Relaxed structures from a DFT study of these cases:
- a single Ir adatom on bare Ge(100), with buckled dimers (p(2×2))
- a 2-atom Ir cluster on bare Ge(100), with buckled dimers (p(2×2))
- a 3-atom Ir cluster on bare Ge(100), with buckled dimers (p(2×2))

They can include metastable forms and reference structures, such as a clean host or a free molecule. Learned potentials proposed many of the starting structures, and made any amorphous part.

A slab (Ge56H16Ir, net moment 1 μB), relaxed in r2SCAN+rVV10 with the first 32 atoms held:
73
Lattice="11.3135 0 0 0 11.3135 0 0 0 28.2" pbc="T T F"
H 3.683 0.842 2.007
H 9.322 0.855 2
H 4.815 1.974 2.007
H 10.459 1.992 2
H 0.855 3.665 2
H 6.499 3.683 2.007
H 1.992 4.802 2
H 7.63 4.815 2.007
H 3.665 6.512 2
H 9.34 6.499 2.007
H 4.802 7.648 2
H 10.472 7.63 2.007
H 0.842 9.34 2.007
H 6.512 9.322 2
H 1.974 10.472 2.007
H 7.648 10.459 2
Ge 2.828 0 2.938
Ge 8.485 0 2.938
Ge 0 2.828 2.938
Ge 5.657 2.828 2.938
Ge 2.828 5.657 2.938
Ge 8.485 5.657 2.938
Ge 0 8.485 2.938
Ge 5.657 8.485 2.938
Ge 1.414 1.414 4.352
Ge 7.071 1.414 4.352
Ge 4.243 4.242 4.352
Ge 9.899 4.242 4.352
Ge 1.414 7.071 4.352
Ge 7.071 7.071 4.352
Ge 4.243 9.899 4.352
Ge 9.899 9.899 4.352
Ge 11.285 0.049 5.742
Ge 2.819 2.82 5.749
Ge 5.684 5.65 5.748
Ge 8.429 8.523 5.729
Ge 5.664 0.008 5.799
Ge 8.482 2.81 5.814
Ge 0.017 5.627 5.763
Ge 2.861 8.468 5.751
Ge 9.799 7.027 7.039
Ge 1.418 9.938 7.053
Ge 4.224 1.444 7.183
Ge 1.428 4.187 7.215
Ge 6.999 4.198 7.208
Ge 4.342 7.102 7.168
Ge 9.91 1.393 7.28
Ge 7.095 9.916 7.252
Ge 11.101 8.629 8.28
Ge 2.961 5.617 8.503
Ge 8.497 5.595 8.539
Ge 2.877 11.208 8.548
Ge 0.085 2.74 8.732
Ge 5.449 2.969 8.728
Ge 5.762 8.439 8.706
Ge 8.468 0.019 8.756
Ge 1.36 7.209 9.39
Ge 9.963 4.266 10.034
Ge 6.881 1.415 10.078
Ge 7.31 7.087 10.119
Ge 9.836 9.701 10.09
Ge 4.358 9.93 10.063
Ge 1.64 1.349 10.184
Ir 3.954 4.355 10.351
Ge 6.128 5.01 10.891
Ge 0.784 10.412 10.86
Ge 11.108 6.195 11.087
Ge 2.547 8.574 11.104
Ge 3.892 2.157 11.211
Ge 7.969 3.326 11.204
Ge 2.324 5.945 11.568
Ge 5.406 0.198 11.727
Ge 9.144 7.92 11.782

A slab (Ge56H16Ir), relaxed in PBEsol with the first 32 atoms held:
73
Lattice="11.3135 0 0 0 11.3135 0 0 0 28.2" pbc="T T F"
H 3.683 0.842 2.007
H 9.322 0.855 2
H 4.815 1.974 2.007
H 10.459 1.992 2
H 0.855 3.665 2
H 6.499 3.683 2.007
H 1.992 4.802 2
H 7.63 4.815 2.007
H 3.665 6.512 2
H 9.34 6.499 2.007
H 4.802 7.648 2
H 10.472 7.63 2.007
H 0.842 9.34 2.007
H 6.512 9.322 2
H 1.974 10.472 2.007
H 7.648 10.459 2
Ge 2.828 0 2.938
Ge 8.485 0 2.938
Ge 0 2.828 2.938
Ge 5.657 2.828 2.938
Ge 2.828 5.657 2.938
Ge 8.485 5.657 2.938
Ge 0 8.485 2.938
Ge 5.657 8.485 2.938
Ge 1.414 1.414 4.352
Ge 7.071 1.414 4.352
Ge 4.243 4.242 4.352
Ge 9.899 4.242 4.352
Ge 1.414 7.071 4.352
Ge 7.071 7.071 4.352
Ge 4.243 9.899 4.352
Ge 9.899 9.899 4.352
Ge 11.28 0.048 5.748
Ge 0.034 5.61 5.743
Ge 8.431 8.513 5.741
Ge 5.662 0.013 5.81
Ge 2.839 2.809 5.764
Ge 8.475 2.817 5.821
Ge 5.666 5.67 5.751
Ge 2.868 8.456 5.77
Ge 9.828 7.003 7.023
Ge 1.428 9.945 7.061
Ge 4.247 1.446 7.242
Ge 1.437 4.194 7.198
Ge 6.992 4.23 7.202
Ge 4.339 7.094 7.226
Ge 9.899 1.394 7.287
Ge 7.084 9.908 7.256
Ge 11.087 8.632 8.278
Ge 2.93 5.587 8.554
Ge 8.487 5.617 8.555
Ge 2.864 11.214 8.598
Ge 0.118 2.724 8.703
Ge 8.46 0.002 8.764
Ge 5.437 3.079 8.77
Ge 5.763 8.458 8.763
Ge 1.404 7.284 9.428
Ge 10.056 4.287 10.017
Ge 6.84 1.372 10.089
Ge 7.382 7.138 10.149
Ge 9.784 9.651 10.096
Ge 4.294 9.897 10.129
Ge 1.558 1.312 10.226
Ir 3.954 4.381 10.394
Ge 7.894 3.438 10.798
Ge 0.777 10.305 10.782
Ge 6.057 5.174 11.007
Ge 3.769 2.149 11.115
Ge 11.109 6.254 11.094
Ge 2.526 8.542 11.294
Ge 2.304 5.849 11.565
Ge 5.302 0.243 11.756
Ge 9.178 7.91 11.835

A slab (Ge56H16Ir, net moment 1 μB), relaxed in rev-vdW-DF2 with the first 32 atoms held:
73
Lattice="11.3135 0 0 0 11.3135 0 0 0 28.2" pbc="T T F"
H 3.683 0.842 2.007
H 9.322 0.855 2
H 4.815 1.974 2.007
H 10.459 1.992 2
H 0.855 3.665 2
H 6.499 3.683 2.007
H 1.992 4.802 2
H 7.63 4.815 2.007
H 3.665 6.512 2
H 9.34 6.499 2.007
H 4.802 7.648 2
H 10.472 7.63 2.007
H 0.842 9.34 2.007
H 6.512 9.322 2
H 1.974 10.472 2.007
H 7.648 10.459 2
Ge 2.828 0 2.938
Ge 8.485 0 2.938
Ge 0 2.828 2.938
Ge 5.657 2.828 2.938
Ge 2.828 5.657 2.938
Ge 8.485 5.657 2.938
Ge 0 8.485 2.938
Ge 5.657 8.485 2.938
Ge 1.414 1.414 4.352
Ge 7.071 1.414 4.352
Ge 4.243 4.242 4.352
Ge 9.899 4.242 4.352
Ge 1.414 7.071 4.352
Ge 7.071 7.071 4.352
Ge 4.243 9.899 4.352
Ge 9.899 9.899 4.352
Ge 5.656 0.014 5.834
Ge 11.287 0.046 5.78
Ge 2.818 2.82 5.783
Ge 0.016 5.627 5.796
Ge 5.684 5.649 5.783
Ge 2.861 8.466 5.792
Ge 8.431 8.521 5.769
Ge 8.477 2.816 5.85
Ge 9.796 7.014 7.118
Ge 1.423 9.938 7.137
Ge 4.345 7.1 7.238
Ge 4.215 1.445 7.262
Ge 9.912 1.399 7.341
Ge 1.434 4.199 7.277
Ge 6.985 4.193 7.287
Ge 7.096 9.928 7.311
Ge 11.084 8.633 8.397
Ge 2.977 5.6 8.612
Ge 8.487 5.581 8.662
Ge 2.872 11.214 8.68
Ge 8.459 0.038 8.85
Ge 0.099 2.744 8.818
Ge 5.421 2.987 8.846
Ge 5.768 8.445 8.8
Ge 1.408 7.243 9.53
Ge 6.887 1.442 10.216
Ge 9.986 4.26 10.174
Ge 9.804 9.71 10.227
Ge 4.39 9.95 10.208
Ge 1.631 1.379 10.347
Ge 7.328 7.122 10.256
Ir 3.955 4.369 10.497
Ge 0.801 10.393 10.992
Ge 6.14 5.027 11.074
Ge 11.113 6.221 11.232
Ge 2.601 8.567 11.329
Ge 3.902 2.169 11.402
Ge 8.011 3.315 11.433
Ge 2.341 5.918 11.764
Ge 5.459 0.184 11.93
Ge 9.147 7.94 11.982

A slab (Ge56H16Ir3), relaxed in r2SCAN+rVV10 with the first 32 atoms held:
75
Lattice="11.3135 0 0 0 11.3135 0 0 0 28.2" pbc="T T F"
H 3.683 0.842 2.007
H 9.322 0.855 2
H 4.815 1.974 2.007
H 10.459 1.992 2
H 0.855 3.665 2
H 6.499 3.683 2.007
H 1.992 4.802 2
H 7.63 4.815 2.007
H 3.665 6.512 2
H 9.34 6.499 2.007
H 4.802 7.648 2
H 10.472 7.63 2.007
H 0.842 9.34 2.007
H 6.512 9.322 2
H 1.974 10.472 2.007
H 7.648 10.459 2
Ge 2.828 0 2.938
Ge 8.485 0 2.938
Ge 0 2.828 2.938
Ge 5.657 2.828 2.938
Ge 2.828 5.657 2.938
Ge 8.485 5.657 2.938
Ge 0 8.485 2.938
Ge 5.657 8.485 2.938
Ge 1.414 1.414 4.352
Ge 7.071 1.414 4.352
Ge 4.243 4.242 4.352
Ge 9.899 4.242 4.352
Ge 1.414 7.071 4.352
Ge 7.071 7.071 4.352
Ge 4.243 9.899 4.352
Ge 9.899 9.899 4.352
Ge 8.507 8.471 5.738
Ge 5.672 0.005 5.784
Ge 11.281 0.016 5.769
Ge 2.838 2.818 5.767
Ge 8.496 2.821 5.789
Ge 0.024 5.62 5.752
Ge 5.655 5.676 5.767
Ge 2.804 8.499 5.752
Ge 9.927 7.053 7.096
Ge 1.375 9.887 7.135
Ge 4.295 1.468 7.181
Ge 1.389 4.188 7.215
Ge 6.996 4.209 7.153
Ge 4.201 7.077 7.171
Ge 7.237 9.977 7.181
Ge 9.909 1.419 7.253
Ge 5.58 8.723 8.438
Ge 2.789 0.028 8.472
Ge 8.492 5.657 8.494
Ge 0.095 8.322 8.554
Ge 0.039 2.775 8.742
Ge 5.576 2.942 8.715
Ge 2.882 5.537 8.696
Ge 8.506 0.058 8.775
Ir 4.333 7.239 9.934
Ge 9.661 4.034 10.037
Ge 10.078 9.885 9.989
Ge 4.375 10.169 9.967
Ge 1.43 1.24 10.141
Ge 6.972 1.466 10.125
Ge 6.784 6.727 10.055
Ir 1.401 6.891 10.13
Ir 4.267 4.374 10.343
Ge 10.55 6.202 10.71
Ge 2.288 8.979 10.696
Ge 8.79 7.937 10.765
Ge 3.664 2.179 10.906
Ge 6.505 4.548 11.31
Ge 5.287 0.399 11.719
Ge 0.535 10.698 11.66
Ge 8.293 2.861 11.785
Ge 2.695 5.712 11.799
Ge 4.968 6.352 12.283

A slab (Ge56H16Ir3), relaxed in PBEsol with the first 32 atoms held:
75
Lattice="11.3135 0 0 0 11.3135 0 0 0 28.2" pbc="T T F"
H 3.683 0.842 2.007
H 9.322 0.855 2
H 4.815 1.974 2.007
H 10.459 1.992 2
H 0.855 3.665 2
H 6.499 3.683 2.007
H 1.992 4.802 2
H 7.63 4.815 2.007
H 3.665 6.512 2
H 9.34 6.499 2.007
H 4.802 7.648 2
H 10.472 7.63 2.007
H 0.842 9.34 2.007
H 6.512 9.322 2
H 1.974 10.472 2.007
H 7.648 10.459 2
Ge 2.828 0 2.938
Ge 8.485 0 2.938
Ge 0 2.828 2.938
Ge 5.657 2.828 2.938
Ge 2.828 5.657 2.938
Ge 8.485 5.657 2.938
Ge 0 8.485 2.938
Ge 5.657 8.485 2.938
Ge 1.414 1.414 4.352
Ge 7.071 1.414 4.352
Ge 4.243 4.242 4.352
Ge 9.899 4.242 4.352
Ge 1.414 7.071 4.352
Ge 7.071 7.071 4.352
Ge 4.243 9.899 4.352
Ge 9.899 9.899 4.352
Ge 8.51 8.466 5.744
Ge 5.67 0.006 5.795
Ge 11.283 0.014 5.776
Ge 2.841 2.812 5.773
Ge 8.494 2.822 5.794
Ge 0.025 5.617 5.756
Ge 5.656 5.678 5.776
Ge 2.807 8.498 5.765
Ge 9.937 7.055 7.11
Ge 4.302 1.474 7.206
Ge 1.381 4.175 7.216
Ge 7.003 4.215 7.168
Ge 4.194 7.067 7.196
Ge 1.38 9.89 7.156
Ge 7.249 9.983 7.188
Ge 9.902 1.415 7.256
Ge 2.788 0.04 8.512
Ge 8.491 5.675 8.526
Ge 5.577 8.738 8.454
Ge 0.095 8.326 8.581
Ge 5.57 2.968 8.746
Ge 2.866 5.519 8.703
Ge 8.505 0.066 8.802
Ge 0.03 2.765 8.753
Ir 4.315 7.257 9.953
Ge 10.092 9.897 10.016
Ge 4.415 10.207 9.998
Ge 9.629 4.001 10.051
Ge 6.758 6.725 10.074
Ir 1.407 6.883 10.125
Ge 1.41 1.244 10.182
Ge 6.962 1.48 10.151
Ir 4.271 4.413 10.361
Ge 10.553 6.177 10.674
Ge 8.794 7.926 10.749
Ge 2.31 8.983 10.665
Ge 3.652 2.208 10.898
Ge 6.517 4.526 11.316
Ge 0.563 10.668 11.68
Ge 5.273 0.451 11.768
Ge 8.294 2.843 11.837
Ge 2.679 5.739 11.836
Ge 4.978 6.357 12.29

A slab (Ge56H16Ir3), relaxed in rev-vdW-DF2 with the first 32 atoms held:
75
Lattice="11.3135 0 0 0 11.3135 0 0 0 28.2" pbc="T T F"
H 3.683 0.842 2.007
H 9.322 0.855 2
H 4.815 1.974 2.007
H 10.459 1.992 2
H 0.855 3.665 2
H 6.499 3.683 2.007
H 1.992 4.802 2
H 7.63 4.815 2.007
H 3.665 6.512 2
H 9.34 6.499 2.007
H 4.802 7.648 2
H 10.472 7.63 2.007
H 0.842 9.34 2.007
H 6.512 9.322 2
H 1.974 10.472 2.007
H 7.648 10.459 2
Ge 2.828 0 2.938
Ge 8.485 0 2.938
Ge 0 2.828 2.938
Ge 5.657 2.828 2.938
Ge 2.828 5.657 2.938
Ge 8.485 5.657 2.938
Ge 0 8.485 2.938
Ge 5.657 8.485 2.938
Ge 1.414 1.414 4.352
Ge 7.071 1.414 4.352
Ge 4.243 4.242 4.352
Ge 9.899 4.242 4.352
Ge 1.414 7.071 4.352
Ge 7.071 7.071 4.352
Ge 4.243 9.899 4.352
Ge 9.899 9.899 4.352
Ge 5.666 0.012 5.832
Ge 11.283 0.013 5.806
Ge 2.84 2.813 5.802
Ge 8.492 2.824 5.825
Ge 0.024 5.618 5.793
Ge 5.66 5.672 5.797
Ge 2.796 8.51 5.789
Ge 8.514 8.465 5.775
Ge 6.99 4.211 7.23
Ge 4.197 7.074 7.229
Ge 9.932 7.053 7.183
Ge 1.374 9.889 7.224
Ge 7.257 9.986 7.241
Ge 9.909 1.422 7.311
Ge 4.293 1.482 7.275
Ge 1.403 4.193 7.279
Ge 5.593 8.702 8.524
Ge 2.779 0.042 8.607
Ge 8.479 5.665 8.617
Ge 0.106 8.31 8.682
Ge 0.039 2.78 8.83
Ge 5.549 2.989 8.849
Ge 2.9 5.552 8.787
Ge 8.511 0.071 8.882
Ge 10.117 9.915 10.132
Ge 4.433 10.198 10.079
Ge 9.634 4.001 10.166
Ge 6.764 6.737 10.207
Ir 4.306 7.314 10.154
Ge 1.402 1.258 10.302
Ge 6.956 1.479 10.262
Ir 1.42 6.867 10.252
Ir 4.248 4.437 10.521
Ge 10.559 6.182 10.861
Ge 8.798 7.957 10.931
Ge 2.334 8.96 10.877
Ge 3.647 2.215 11.08
Ge 6.503 4.546 11.499
Ge 5.294 0.4 11.923
Ge 0.55 10.705 11.88
Ge 8.309 2.819 11.986
Ge 2.639 5.71 12.047
Ge 4.957 6.423 12.484
